[GFN1-xTB (tight binding)] Ga3AlN4 (P-43m), +2.4% biaxial strain in the (001) plane: volume per atom = 13.1 Å³ per atom
[LAK] HfInPd2 (Fm-3m): volume per atom = 18.5 Å³ per atom
[DFT-r2SCAN] AlIrRhTa (Pmmm): volume per atom = 14.9 Å³ per atom
[rigid-ion Morse (force field)] Mg2O7SrTi2 (Imm2), at 8 GPa (remark: doubtful): volume per atom = 10.7 Å³ per atom
[DFT-PBEsol] GaRe5 (Cmmm): volume per atom = 14.5 Å³ per atom
[SCAN+rVV10] CuOScSe (P4/nmm): volume per atom = 14.6 Å³ per atom
[DFT-HSE06] GaIrMgNi (I-4m2): volume per atom = 13.4 Å³ per atom
[HISS] CGe9 (R3m): volume per atom = 20.3 Å³ per atom